First-principles data

Formula	Case	Method	Magnetic moment within the departing fragment's atomic spheres (at 112.3 fs) [μB]	Magnetic moment within the departing fragment's atomic spheres (at 136.3 fs) [μB]	Magnetic moment within the departing fragment's atomic spheres (at 161.8 fs) [μB]	Magnetic moment within the departing fragment's atomic spheres (at 193.3 fs) [μB]	Magnetic moment within the departing fragment's atomic spheres (at 232.3 fs) [μB]	Magnetic moment within the departing fragment's atomic spheres (at 269.8 fs) [μB]
initially bare monoclinic HfO2(-111), then modified (added HCl: 0.8 per nm²)	recoil ejection of HfCl from the surface, kick along the outward normal to the group HfCl as a whole with ligands that it shared with its neighbours, which has 6 Hf-O and 2 Cl-Hf bonds to the surface and whose Hf lies 1.82 Å below the highest atom, 1.31 nm² cell at 0 K, one trajectory after a recoil of 22.91 eV, the departing fragment being the kicked atoms with any ligands that hung on them, less any that have broken away	r²SCAN molecular dynamics	0.00	0.00	0.00	0.00	0.00	0.00